We ran PBE+U on Na2Mn2Si2O7 (space group Ama2) and found that its magnetic moment is 0.00 μ_B/atom.